At the PBE0-D3(BJ)/SMD//B3LYP-D4 level, HF attack on cluster-modeled low-k organosilicate (Si(OH)3-CH3) in water with Si-C bond rupture (4 further explicit waters, etchant at 1 mol/L, associative path) (remark: this method missed its lab check) shows a Gibbs free energy barrier at 25 °C (largest rise from the reactants or any preceding minimum) of 167.0 kJ mol⁻¹ and a log10 of the reaction rate per bond in 1/s from the Eyring equation at 25 °C with 1 M etchant of -16.5.
At the rev-vdW-DF2 level, *HCOOH → *COOH + *H on (CH3)3CN*-precovered Mo(110), 2.9 (CH3)3CN* nm⁻² (1.75 nm² cell) (remark: not checked against measurements) shows a reaction energy with each species adsorbed separately of -0.73 eV.
At the rev-vdW-DF2//r2SCAN+rVV10 level, the etch step (*N)3Si(NH2) + HF(g) + HF(g) → (*N)2SiF(NH2) + *NH + HF(g) (HF breaking the Si-N back bond, with a second HF as the proton's relay) on amorphous Si3N4 with 4.3 NH2 and 4.3 NH per nm² (at a site where one Si atom starts bonded to N at 1.73, N at 1.73, N at 1.79, N at 1.79 Å, 1.16 nm² cell) (remark: not checked against measurements; a proton is already shared or passed in the adsorbed state; one patch of a glass that a learned potential made; one site of one small amorphous model; the surface is metastable, as it has a lower form) shows a combined adsorption energy of the two reactant molecules before reaction (negative = exothermic) of -1.80 eV.
At the r2SCAN+rVV10 level, a gain peak (mostly the antisymmetric C-H stretch of CH3 bonded to O) in the infrared difference spectrum (after less before, reacting groups only, field normal to the surface, 20 cm-1 line width) of the step Si-H* + Si(nPr)(OMe)3 → Si-Si(nPr)(OMe)2* + MeOH on H–Si(100)(2×1) with one Si–H bond per dimer atom (1.2 nm² cell) (remark: the product may have lower forms) shows a band position (harmonic approximation) of 3042 cm^-1.
At the PBEsol on r2SCAN+rVV10 geometries level, a short-circuited Ru(0001)/ZrO2(111)/Ru(0001) capacitor with a polar Pca2_1 film (6 cation planes thick, hcp Ru strained to fit the film, abrupt single-domain model, polarization counted from cubic fluorite, with 1/2 F added for each outermost cation at its top interface, polarized away from the top interface) (remark: not checked against measurements; includes any change in the interface's reconstruction) shows an energy change from the stoichiometric interface (relative to F2 at 0 K, uncorrected) of -2.99 eV per F added.
According to DD-r2SCAN, a defect pair of N on the O site and N on the O site in argutite (GeO2) (in its lowest form at each charge) (remark: not checked against measurements) has a lowest diagonal component of the elastic dipole tensor in its principal axes, for charge state +2 and a Fermi level at the valence band edge (positive if it swells the crystal) of 13.0 eV, an intermediate principal double-force moment of the defect (elastic dipole, positive = expansive), charge +2, Fermi level at the top of the valence band of 17.7 eV and a highest elastic dipole principal value for the defect with charge +2, Fermi level at the top of the valence band (expansion positive) of 27.7 eV.
According to LAK on r2SCAN geometries, a Zn atom (bonded to 4 O; 2.51 Å from the defect) at interstitial H (charge -1; as a hydroxyl; nearest metals Zn at 2.4 Å, Zn at 2.5 Å, In at 2.7 Å, In at 3.0 Å and Zn at 3.1 Å) in amorphous In-Ga-Zn oxide (In:Ga:Zn = 5:1:3) (remark: such values missed their lab check; a learned potential made the glass; it may ionize in a larger cell; metals trap two of the electrons, and in HSE06 such forms are almost never as stable as charge +1) has a QCC C_Q for Zn-67 of 26.2 MHz.
At the RPBE//rev-vdW-DF2 level, the reaction Ru(cymene)(tmm)* → Ru(tmm)* + cymene* on Ru(0001) precovered with 1.9 tmm per nm² (1.59 nm² cell, cymene: p-cymene, tmm: trimethylenemethane) (remark: DFT didn't follow the whole path; the reactant is unbound in this method, so this means little) shows an activation energy from the adsorbed reactant of 1.92 eV.
According to DFT (r2SCAN), a defect pair of a vacant O site and C on the O site in ordered Hf0.5Zr0.5O2 (Pc) (polar orthorhombic phase, Hf and Zr in alternate (001) planes, charge +2, at a 3-fold site of O, C1 symmetry, local vibrational mode: the only one, an asymmetric Zr-C-Hf stretch) (remark: its lab check passed, but had no case like this; may lie within the host's longitudinal optical band) has a harmonic isotope shift ν(¹³C) − ν(¹²C) for substitution of the defect C atom of -25.2 cm^-1 and a ¹⁶O → ¹⁸O isotope shift of the harmonic frequency for an O atom 1.57 Å from the defect C atom of -2.1 cm^-1.
At the ωB97M-V/SMD//B3LYP-D4 level, the fifth intermediate in the aqueous cleavage of the Si-N bond of Si(NH2)2(OH)-N(SiH3)2 (a cluster model of silicon nitride) by HF with H3PO4 (3 further explicit waters, etchant at 1 mol/L, its parts already together, associative path; at this point: adduct) shows a Wiberg bond index of the Si–N bond to the leaving group of 0.63, an IAO-derived charge of the silicon center of 1.80 e, a q_IAO(leaving N) of -1.33 e and a Si-F Wiberg bond order (new bond) of 0.50.
According to ωB97M-V//r2SCAN+rVV10, the reaction Ga(NH2)* + 2 F* → Ga vacancy + GaF2(NH2)(g) at a top Ga atom (originally bonded to 5 F) on GaF3(01-12) at its fivefold site (2.01 nm² cell) (remark: not checked against measurements) has an E_des(etch product) of 5.19 eV.
At the r2SCAN+rVV10//rev-vdW-DF2 level, CH3NH2(a) → CH3(a) + NH2(a), RuAl(110), Al/Ru termination (remark: not checked against measurements; the slab's lower magnetic state isn't used) shows a reaction energy with each species adsorbed separately of -0.35 eV.
At the rev-vdW-DF2//r2SCAN+rVV10 level, Br-substituted m-WO3(001), initially bare, with 3.7 O per nm² removed and 2 Br added for each (1.08 nm² cell) shows a change in vacuum level on surface modification, aligned to the potential in the slab interior of -0.10 eV.
At the transition-state theory on r2SCAN+rVV10 level, the reaction O-H* + Mg(EtCp)2 → O-Mg(EtCp)* + EtCpH (first ligand exchange) on (101) face of α-cristobalite (SiO2) bearing 4.9 single silanols (≡Si–OH) per square nanometre (1.63 nm² cell) (remark: this method missed its lab check on barriers; the products lie above the transition state) shows a log10 of the rate constant (s⁻¹) for reaction from the adsorbed state at 100 °C of 11.0, a log10 of the rate constant (s⁻¹) for reaction from the adsorbed state at 200 °C of 11.4, a log10 of the rate constant (s⁻¹) for reaction from the adsorbed state at 300 °C of 11.6 and a log10 of the rate constant (s⁻¹) for reaction from the adsorbed state at 400 °C of 11.8.
At the RPBE on r2SCAN+rVV10 geometries level, a short-circuited Mo(110)/Hf0.5Zr0.5O2(001)/Mo(110) capacitor with a polar Pca2_1 film (8 cation planes thick, ordered alloy, bcc Mo strained to fit the film, abrupt single-domain model, polarization counted from cubic fluorite, polarized from bottom to top, with one added H atom between cation planes 5 and 6 from the bottom, one per 79 Å², neutral cell) (remark: not checked against measurements; includes a change in the film far from the defect) shows a formation energy of the inserted hydrogen atom relative to H2 at 0 K, uncorrected of 1.44 eV.
At the RPBE-D3//r2SCAN+rVV10 level, W(CO)6 adsorbed on a free monolayer of WS2 (coverage 0.72 per nm², intact) (remark: not checked against measurements) shows a ΔE_ads (negative means binding) of -0.45 eV.